Simulation summary

TiTaW in P3m1, Mn substituting for Ta, 1 in 9 by r2SCAN => lattice parameter a 4.511 angstrom, c 2.806 angstrom, avg. dopant–NN distance (14 neighbors) 2.917 angstrom, volume change per atom -1.836 %
Hf4Ti2Al3C3 in C2/c by r2SCAN => lattice parameter a 9.601 angstrom, lattice parameter b 5.546 angstrom, c 14.42 angstrom